First-principles data

Crystal  Symmetry  observed  Theory  Result
HfZr3Si4  Pm  -  r²SCAN  g(EF) 0.21 per eV per atom
MgPd₆Ag₃  P2₁/m, #11  -  r²SCAN  4d orbital population per Pd atom (occupied states) 9.5; band center ε_4d − EF of occupied Pd states -2.24 eV; 4d orbital population per Ag atom (occupied states) 9.8; band center ε_4d − EF of occupied Ag states -4.33 eV
Fe₂V₄O₁₃  P2₁/c, #14  -  r2SCAN+U  formation enthalpy -2.17 eV atom⁻¹
C₁₀H₁₀CaO₈S₂  P-1, #2  -  r2SCAN+rVV10  3p orbital population per S atom (occupied states) 1.5; DOS-weighted average of E − E_VBM over occupied S 3p states -7.16 eV
Mg₄AgAu₅  P4/mmm, #123  -  r²SCAN  CIELAB lightness L* 94; color coordinate a* 0.00; b* value 1; chroma (C*ab) 1
TiAu4Zn  C2/m  -  r²SCAN  volume-normalised absorption cross-section of a small spherical particle in water over 400–700 nm 11 μm²/μm³; volume-normalised absorption cross-section of a small spherical particle in water over 700–1350 nm 4.8 μm²/μm³
CePdSb₂  P4/nmm, #129  -  r²SCAN  logarithmic volume derivative of the magnetic moment 0.97; bulk modulus B 60.9 GPa
Cu₄Au₃  Immm, #71  -  r²SCAN  unscreened Drude ħω_p 7.68 eV; minimum unscreened plasma energy over polarizations 7.29 eV; quasi-static Q_LSPR (−ε1/ε2) at 633 nm 1.1; αs (opaque sample) 22 %; fraction of daylight transmitted by a 10-nm-thick film 39 %; bandwidth of hyperbolic dispersion 0.00 eV
Sc₆Ag₅  Immm, #71  -  r²SCAN  unscreened Drude ħω_p 2.99 eV; minimum unscreened plasma energy over polarizations 2.17 eV; first (lowest) plasmon energy 11.32 eV; quasi-static Q_LSPR (−ε1/ε2) at 633 nm 0.35; αs (opaque sample) 42 %; fraction of daylight transmitted by a 10-nm-thick film 47 %
Bi2Te3  Pnma  Bi2Te3 (R-3m): formation enthalpy -17.9 kcal/mol, or -0.155 eV/atom (298 K, EMF)  r2SCAN+rVV10  formation enthalpy -0.22 eV atom⁻¹
Ba₂Sn₃O₈  C2/m, #12  -  r²SCAN  single-crystal elastic constant C11 142 GPa; single-crystal elastic constant C12 58.9 GPa; single-crystal elastic constant C13 80.3 GPa; single-crystal elastic constant C22 184 GPa; single-crystal elastic constant C23 96.6 GPa; single-crystal elastic constant C33 178 GPa
Mg₃Ag₄Ga  I4/mmm, #139  -  r²SCAN  4d orbital population per Ag atom (occupied states) 9.9; band center ε_4d − EF of occupied Ag states -5.53 eV; 4s orbital population per Ga atom (occupied states) 1.5; band center ε_4s − EF of occupied Ga states -6.57 eV; 4p orbital population per Ga atom (occupied states) 3.2; band center ε_4p − EF of occupied Ga states -3.14 eV